DFT results

| compound | symmetry | case | method | result | observed |
|---|---|---|---|---|---|
| Ga3AlAs4 | R3m | (11-20) surface, 8.0 Å film | PBEsol | theoretical E_gap 0.94 eV | Ga0.75Al0.25As (alloy, F-43m): band gap 1.81 eV (film, 300 K, direct, reflectivity) |
| TaNbWC3 | Imm2, No. 44 | (010) facet, 8.9 Å film | RPBE | density of electronic states g(E) within roughly 0.2 eV on either side of the Fermi level 0.618 states/eV per atom | - |